GGA-PBEsol gives grain-boundary diffusion of Sb along the (10-12)[1-210] symmetric tilt boundary of hcp Ru (remark: the same calculation in r2SCAN missed its lab check) a ΔE_sub of Sb relative to the most stable Sb state there of 0.00 eV and a substitutional antimony–ruthenium vacancy pair energy relative to the most stable antimony state there of 1.01 eV.

LC-ωPBE-D3(BJ)/SMD//B3LYP-D4 gives the breaking of the silicon–silicon bond in Si(OH)3-Si(SiH3)(GeH3)2 (a molecular model of SiGe) by the F⁻ ion in water (microsolvated by 3 extra waters, 1 mol/L etchant, associative route) (remark: this method missed its lab check) an overall free-energy barrier ΔG‡ (25 °C, largest climb from the reactants or any earlier minimum) of 49.9 kJ/mol and a decadic logarithm of the Eyring–Polanyi rate per bond in s⁻¹ at 25 °C with etchant at 1 mol dm⁻³ of 4.0.

r2SCAN meta-GGA predicts that a Ga atom (with a share of the trapped electrons; neighbours O at 1.92, 1.93 and 1.94 Å; nearest metal Zn at 2.45 Å; 1.74 Å from the defect) at an O vacancy (charge 0; the missing O was bonded to 1 In, 1 Ga and 1 Zn; nearest metals Ga at 1.7 Å, Zn at 1.8 Å, Zn at 2.6 Å, In at 2.9 Å and Ga at 3.7 Å) in amorphous In-Ga-Zn-O (In:Ga:Zn = 2:1:2) (remark: a learned potential made the glass) has a change in s-orbital occupation in the atomic sphere relative to the same atom in the defect-free structure of 0.13.

ωB97M-V//ωB97X-D3(BJ) predicts that gas-phase HF activation by Ni(CO)3 through oxidative addition to yield NiHF(CO)3 has a transmission coefficient κ (Eckart tunneling, highest TS, 100 °C) of 1.4, a transmission coefficient κ (Eckart tunneling, highest TS, 200 °C) of 1.2, a transmission coefficient κ (Eckart tunneling, highest TS, 300 °C) of 1.2 and a transmission coefficient κ (Eckart tunneling, highest TS, 400 °C) of 1.1.

DD-r2SCAN gives a defect pair of Al substituting for Zr and a H interstitial (Al_Zr–H_i) in ordered Hf0.5Zr0.5O2 (Pc, monoclinic) (overall spin moment 1 μB when the defect charge is -1, 0 μB when it is -2, metastable arrangement when it is -2) (remark: one charge is never the lowest (negative U); such values missed their lab check) a lattice relaxation energy in charge state -1, starting from the relaxed structure of charge state -2 of 0.98 eV, a mean number of phonons emitted (Huang–Rhys factor) on relaxing in charge state -1 from the charge -2 geometry of 30, an effective vibrational quantum ħΩ at charge -1 along the generalized coordinate Q between charge states -1 and -2 of 26 meV and an effective vibrational quantum ħΩ at charge -2 along the generalized coordinate Q between charge states -1 and -2 of 30 meV.

HSE06 hybrid DFT gives ScPtGa (Pnma) (remark: not checked against measurements) a specific Sharvin conductance, (001) plane of 0.387 ×10¹⁵ S/m², a specific Sharvin conductance, (100) plane of 0.627 ×10¹⁵ S/m², a specific Sharvin conductance, (010) plane of 0.505 ×10¹⁵ S/m², a specific Sharvin conductance, (110) plane of 0.592 ×10¹⁵ S/m², a specific Sharvin conductance, (101) plane of 0.584 ×10¹⁵ S/m² and a specific Sharvin conductance, (011) plane of 0.484 ×10¹⁵ S/m².

r2SCAN on r2SCAN+rVV10 geometries predicts that a C atom (in C2H6Ga; bonded to 3 H and Ga) of the adsorbed product of the step GaMe3 → GaMe2* + Me* on clean (110) surface of tantalum (adsorbed at a surface density of 0.81 × 10¹⁴ per cm²) (remark: the product may have lower forms) has an initial-state Bader charge of C (no core hole) of -0.37 e, a Bader charge on core-ionised C, counting the hole's positive charge of -1.20 e and a Bader electrons gained by the adsorbate upon core-hole creation (overestimates the charge transfer) of 0.68.

r2SCAN meta-GGA gives a Si dangling bond back-bonded to three C atoms near the SiO2/4H-SiC(11-20) interface (0.8 Å into the 4H-SiC from interface 1, total charge 0, reaction: Si-H + HF → Si-F + H2) (remark: one path at one site in one model; not checked against measurements) a ΔE‡ (forward) of 1.97 eV, an activation energy of the reverse reaction of 1.43 eV and a ΔE_rxn of 0.54 eV.

r2SCAN ΔSCF on r2SCAN+rVV10 geometries predicts that a surface Co atom (bonded to 5 Si, and to O of the adsorbate; 0.5 Å below the adsorbate-free surface's top heavy atom) beside reacted RuO4 (split into O3Ru (on Co and Si) and O (on Co and Si)) on CoSi2(111) (bare, Si-Co-Si termination) (adsorbed at a surface density of 0.91 × 10¹⁴ per cm²) (remark: its lab check passed, but had no case like this; other products may be lower) has a Co 2p3/2 CLS relative to the substrate component of -0.36 eV, an initial-state contribution to the Co 2p3/2 core-level shift relative to the substrate peak of -0.07 eV and a core-hole screening contribution to the Co 2p3/2 BE shift relative to the substrate signal of -0.29 eV.

GGA-PBEsol predicts that atomic fluorine adsorbed on the (111) surface of Al (Fm-3m, cubic) (non-reconstructed (332) vicinal, 13.1 Å terraces separated by close-packed type-B steps with triangular microfacets, F at the step in 1-fold coordination with edge Al, F–F spacing 8.5 Å along the step) (remark: converged only to about 0.04 eV) has a work-function shift Δφ with respect to the clean surface of 0.43 eV.

r2SCAN meta-GGA predicts that a Zn atom (bonded to 5 O; 3.43 Å from the defect) at an O vacancy (charge +2; the missing O was bonded to 3 In; nearest metals In at 1.9 Å, In at 2.2 Å, In at 2.5 Å, In at 3.0 Å and In at 3.2 Å) in a-InZnO (In:Zn = 2:1) (remark: not checked against measurements; a learned potential made the glass; without the cell's charged background, about 0.2 eV higher per unit of positive charge; with the core hole its sign may differ) has a Zn 1s binding energy shift in the initial-state approximation, relative to the Zn mean in the pristine film of 0.22 eV and an initial-state chemical shift of the Zn 1s XPS binding energy from the same atom's defect-free value of 0.12 eV.

HSE06 on r2SCAN geometries gives a Zn atom (bonded to 4 O; 2.43 Å from the defect) at interstitial H (charge -1; as a hydroxyl; nearest metals Zn at 2.4 Å, In at 2.7 Å, In at 2.8 Å, In at 2.8 Å and Ga at 3.4 Å) in amorphous In-Ga-Zn oxide (In:Ga:Zn = 4:2:3) (remark: such values missed their lab check; a learned potential made the glass; it may ionize in a larger cell; metals trap two of the electrons, and in HSE06 such forms are almost never as stable as charge +1; includes a lasting rearrangement of the glass) a nuclear quadrupole coupling constant C_Q of ⁶⁷Zn of 23.9 MHz.

r2SCAN on HSE06 geometries gives Ga on Al's site next to a vacancy of Al in θ-Al2O3 (C2/m) (charge -2, spin 1/2, on the Al site with 4 O at a mean 1.77 Å and the Al site with 4 O at a mean 1.77 Å, about C1 symmetry, nucleus: Ga with 4 O at 1.82 to 1.88 Å, part of the defect, 6.04 Å from the atom with the most spin) (remark: the isotropic part lacks core polarization; in a test radical the isotropic part was over 25% off the all-electron value) an isotropic hyperfine parameter a(⁶⁹Ga) of -0.28 MHz and an axial hyperfine coupling constant b of ⁶⁹Ga (with A∥ = a + 2b) of 0.08 MHz.

HSE06 ΔSCF on r2SCAN geometries predicts that a Zn atom (neighbours O at 1.89, 1.94 and 2.07 Å; H at 1.66 Å; nearest metal Zn at 2.73 Å; 1.66 Å from the defect) at an O vacancy holding one H (charge +1; as H on metal; the missing O was bonded to 4 Zn; nearest metals Zn at 1.9 Å, Zn at 2.0 Å, Zn at 2.0 Å, Zn at 2.4 Å and Zn at 3.1 Å) in a-GaZnO (Ga:Zn = 1:5) (remark: not checked against measurements; a learned potential made the glass; without the cell's charged background, about 0.2 eV higher per unit of positive charge) has a ΔBE(Zn 2p) relative to the Zn mean in the defect-free film of 0.37 eV.

r2SCAN meta-GGA gives interstitial Sn in amorphous Ta2O5 (in charge state +2, E_F = (E_VBM + E_CBM)/2, averaged over the most favourable site per cell) (remark: not checked against measurements; a learned potential made the glass; the glass settled further in some cells) an incorporation energy with respect to bulk Sn of -1.31 eV and an E_sol vs. isolated Sn atom of -4.44 eV.

harmonic transition-state theory on optB88-vdW//rev-vdW-DF2 predicts that the reaction Al(C2H5)3* → Al(C2H5)2* + C2H5* on Al/Sc-terminated Al3Sc(111) precovered with 2.5 (MeCp) per nm² (periodic surface cell of 2.03 square nanometres) (remark: the same calculation in rev-vdW-DF2 missed its lab check on clean surfaces' barriers; the layer rearranges into a higher form than its reference, and a lower one may exist; may include a further rebuilding of the surface; any barrier to entering the layer is left out; may be too fast, as any rise to the separated fragments isn't counted) has a log₁₀ of the reaction probability per gas-surface collision at 300 °C, without blocking by the layer of -9.5.